Simulation summary

* amorphous In-Ga-Zn oxide (In:Ga:Zn = 2:1:2), O atom (bonded to 3 In and 1 Ga at 2.01 to 2.23 Å), defect-free, quenched sample 6: LAK on r2SCAN geometries (remark: such values missed their lab check; a learned potential made the glass) ¹⁷O QCC (C_Q) 1.78 MHz
* alpha-Ga2O3, As_O, 1E20 defects/cm3 of charge +5, As shifted off its lattice site (interstitial-like, adjacent vacancy), no phonon scattering by carriers, direction-averaged: r2SCAN + T-matrix and Boltzmann transport (remark: this method missed its lab check on dopants that give free carriers; rough, as a distortion around the defect is nearly unstable) lattice thermal conductivity κL at 300 K in the mass-only approximation for defect scattering 15.8 W m-1 K-1
* atomic F on the Mo(100) surface, 1.3 F atoms/nm², most stable site: rev-vdW-DF2 (remark: this method missed its lab check on pure metals) E_ads (F, ref. HF − ½ H2 gas), negative if exothermic -1.68 eV
* otherwise unpassivated Ge(001)-(2×1), reaction H* + Br* → HBr(g) (recombinative desorption) at neighbouring atoms of two dimers in one row (Ge-H and Sn-Br), slab model with a 2.56 nm² lateral cell: HSE06-D3(BJ)//r2SCAN+rVV10 (remark: r2SCAN+rVV10 missed its lab check on barriers; no saddle was found) ΔE‡ 1.84 eV
* reaction TaBr* → Ta* + Br* on Al-terminated Al3Ta(110) precovered with 17.9 Ta per nm², slab area 1.4 × 10⁻¹⁴ cm² per cell: r2SCAN+rVV10//rev-vdW-DF2 (remark: the same calculation in rev-vdW-DF2 missed its lab check on clean surfaces' barriers) ETS − EIS, with the adsorbed reactant as initial state 0.11 eV, activation barrier for the back reaction starting from separately adsorbed products 0.33 eV, change in transition-state energy from the clean surface, with both energies relative to the gas -3.61 eV
* In2O3 in the amorphous state, In atom (with a share of the trapped electrons; neighbours O at 2.07, 2.15 and 2.27 Å; nearest metal In at 2.75 Å; 3.99 Å from the defect) at interstitial H (charge -1; as a hydroxyl; nearest metals In at 2.6 Å, In at 2.7 Å, In at 2.7 Å, In at 2.9 Å and In at 2.9 Å): r²SCAN (remark: a learned potential made the glass; metals trap two of the electrons, and in HSE06 such forms are almost never as stable as charge +1; includes a lasting rearrangement of the glass) sphere-projected s population difference for the same atom (defective minus defect-free) 0.13
* Au atom inserted into amorphous Zr41Si11N48, largest interstitial voids as initial sites, relaxed, arithmetic mean over sites: r²SCAN (remark: a learned potential made the glass) Bader charge of Au at the transition state of the easiest hop -1.10 e, QTAIM atomic volume of Au at the saddle point of the hop with the smallest migration barrier 26.8 Å3, magnetic moment on Au at the transition state for the lowest-energy-barrier hop 0 Bohr magnetons, closest-atom distance from Au at the transition state of the lowest-barrier diffusion hop 2.41 angstrom
* amorphous indium zinc oxide with an atomic In:Zn ratio of 2:1, In atom (with a share of the trapped electrons; neighbours O at 2.07, 2.16, 2.26, 2.37 and 2.39 Å; nearest metal In at 2.94 Å; 6.71 Å from the defect) at an O vacancy holding one H (charge -1; as H on metal; the missing O was bonded to 3 In and 1 Zn; nearest metals In at 1.8 Å, In at 2.3 Å, Zn at 2.7 Å, In at 3.7 Å and In at 3.8 Å): HSE06 on r2SCAN geometries (remark: such values missed their lab check, which had only other elements; a learned potential made the glass; it may ionize in a larger cell; metals trap two of the electrons, and in HSE06 such forms are almost never as stable as charge +1) indium-115 quadrupolar coupling C_Q 251 MHz, quadrupole asymmetry parameter η 0.56
* interstitial O in amorphous In-Ga-Zn oxide (In:Ga:Zn = 2:3:1): DD-PBE0 (remark: a learned potential made the glass; not checked against measurements; it may sooner change its charge at some sites; a lower hop is often missed) standard deviation over sites of the lowest single-hop barrier (charge -2, the spare oxide ion moves on) 0.29 eV
* interstitial Sn in porous organosilicate glass (SiCOH) (methyl:Si ratio 2:3), q = +1, average of the lowest-energy sites of the cells: r²SCAN (remark: the glass is a bond-switching model) QTAIM charge of Sn 0.83 e, total magnetisation 1 Bohr magnetons
* Re at the coincidence interface of Cu(111) with bcc Ta(110), Γ = 1/0.78 atoms/nm², 14:10 interface supercell, twisted by 10.2°, Ta lattice strained 3.1% and -2.7%: r²SCAN (remark: not checked against measurements; an idealized interface, with no sites tried inside the Ta; the conductor would break within itself first) fracture-surface segregation energy of a solute in Cu, from a bulk substitutional site to the Cu fracture surface, negative if bound 0.02 eV
* wurtzite GaN, K_Ga, charge -1, spin 1/2, about Cs symmetry, nucleus: Ga with 4 N at 1.94 to 1.98 Å, 4.95 Å from the atom with the most spin: HSE06 (remark: the isotropic part lacks core polarization) A_iso(⁶⁹Ga) -4.66 MHz, dipolar hyperfine coupling T(⁶⁹Ga) (A∥ = A_iso + 2T) 0.18 MHz
* vacant O site in amorphous In–Zn oxide (In:Zn = 1:2), realization no. 5 of the 156-atom cell: DD-PBE0 + transition-state theory with r2SCAN prefactors (remark: a learned potential made the glass; not checked against measurements; corrected for the glass's own relaxation) Arrhenius activation energy of the defect diffusivity (q = +2, 100–400 °C) 1.48 eV, log D0 (base 10, D0 in cm²/s) from the Arrhenius relation D = D0 exp(-Ea/kT), q = +2, 100 to 400 °C 0.1
* an O vacancy near the interface of SiO2 on the polar faces of Al0.25Ga0.75N, 3.6 Å into the amorphous SiO2 from interface 1, the metal face, (0001), of Al0.25Ga0.75N against SiO2, at a site bonded to 2 Si: HSE06 (remark: one site in one model; this method missed its lab check) Franck–Condon (vertical) charge transition level, +1 → +2, above the Al0.25Ga0.75N valence band edge 0.54 eV, reorganization energy in the final charge state, q = +1 → +2 1.99 eV, mass-weighted displacement ΔQ between charge states +2 and +1 3.7 amu^½ Å
* Pt diffusion along the coincidence interface of Rh(111) with Ti-terminated TiN(111), matched at 16:13 surface cells, rotated by 13.9°, TiN strained by -0.4% and -0.4%: PBEsol (remark: the same calculation in r2SCAN missed its lab check; an idealized interface; metastable, as the host can rebuild around the defect) migration energy of the substitutional platinum–rhodium vacancy complex along [-101] 2.10 eV, migration energy of the substitutional platinum–rhodium vacancy complex along [1-21] 2.10 eV
* monoclinic HfO2, (Ba_Hf + H_i) complex, charge 0, spin 1/2, about C1 symmetry, nucleus: O with 3 Hf at 2.00 to 2.88 Å, 1 O at 2.04 Å and 1 Ba at 2.44 Å, 2.04 Å from the atom with the most spin: HSE06 (remark: this charge is never the stable one) isotropic ¹⁷O hyperfine constant A_iso -67.8 MHz, uniaxial hyperfine constant b of the oxygen-17 nucleus (A∥ = a + 2b) -72.0 MHz, quadrupolar coupling constant χ of oxygen-17 -6.28 MHz, η 0.36, net unpaired spin inside the atomic Voronoi polyhedron 0.425 electrons, spin-up minus spin-down s occupation in the atom's PAW sphere 0.011 electrons
* cyclo[CH(O)CHCHCHCHCH] surface species on tungsten (110): rev-vdW-DF2 shortest O-W distance (adsorbate O, surface W) 2.12 angstrom, shortest C-W distance (adsorbate C, surface W) 2.18 angstrom, d(O–C) in the adsorbate 1.49 angstrom, longest C-C bond length in the adsorbate 1.52 angstrom
* amorphous oxide with a metal composition of In:Ga:Zn = 1:4:1, O atom (bonded to 2 Ga and 1 Zn; 2.66 Å from the defect) at interstitial H (charge -1; as H on metal; nearest metals Ga at 1.7 Å, Zn at 1.9 Å, Ga at 2.5 Å, Ga at 2.6 Å and Ga at 3.2 Å): LAK on r2SCAN geometries (remark: such values missed their lab check; a learned potential made the glass; usually not the lowest form at this charge) ¹⁷O QCC (C_Q) 4.59 MHz
* θ-TaN(0001), with a full layer of NH in the places of the next N, band of the N-H stretch of NH bonded to three Ta (12 modes per cell), 0.9 nm² cell: r2SCAN+rVV10 (remark: such values missed their lab check in r2SCAN+rVV10; an idealized termination) intensity-weighted average harmonic wavenumber 3507 cm-1, anharmonic wavenumber ν̃_anh (Morse approximation) 3335 cm-1, harmonic freq. (deuterated, H → D) 2567 cm-1
* α-cristobalite SiO2(101) with 4.9 single silanols per nm², band of the torsion of OH bonded to Si (one mode per cell) at the reacting site after the step O-H* + Hf(OiPr)4 → O-Hf(OiPr)3* + iPrOH, 1.6 nm² cell: rev-vdW-DF2 (remark: not checked against measurements; the product may have lower forms) out-of-plane IR intensity per cell 1.8 km/mol
* sulfur-doped BP (F-43m) with a dopant concentration of 6.7×10²⁰ atoms/cm³ (1.56% of the phosphorus replaced), periodic dopants in the neutral charge state, lattice vectors of the r2SCAN-relaxed undoped host, spin-orbit effects omitted: HSE06 on r2SCAN geometries (remark: this method missed its lab check) rigid-band conductivity effective mass of the pure host at the same free-electron density 0.371 m₀, unscreened ħω_p (undoped host, rigid bands, same electron concentration) 1.58 eV
* monoclinic (P21/c) ZrO2 with Sc on 6.25% of the cation sites and W on 3.12% of the cation sites, stress-free, one quasi-random Zr29Sc2WO64 cell: HSE06 on r2SCAN+rVV10 geometries (remark: not checked against measurements) theoretical electronic band gap (counting any defect levels) 3.91 eV
* amorphous gallium zinc oxide with an atomic Ga:Zn ratio of 2:1, Ga atom (bonded to 4 O; 4.00 Å from the defect) at an O vacancy (charge 0; the missing O was bonded to 2 Ga and 2 Zn; nearest metals Zn at 2.1 Å, Ga at 2.2 Å, Ga at 2.2 Å, Zn at 2.3 Å and Ga at 3.5 Å): r²SCAN (remark: not checked against measurements; a learned potential made the glass; with the core hole its sign may differ) Ga 1s binding energy shift in the initial-state approximation, relative to the Ga mean in the pristine film -0.02 eV, initial-state Ga 1s core-level binding energy shift relative to the same atom in the defect-free structure -0.44 eV
* LaF3(0001), ligand transfer F* + Zn(acac)2 → acac* + ZnF(acac), which hands acac to a top La atom (originally bonded to 9 F), 1.33 nm² cell: HSE06-D3(BJ)//r2SCAN+rVV10 (remark: not checked against measurements) E_ads before reaction (negative = bound) -2.04 eV, ΔEr from isolated reactants to desorbed products 0.68 eV, ΔE from separated reactants to adsorbed products, prior to desorption -1.24 eV, E_des of the gaseous product 1.91 eV, energy change of reaction at infinite separation of reactants and products, using the lowest-energy form of the surface found 0.39 eV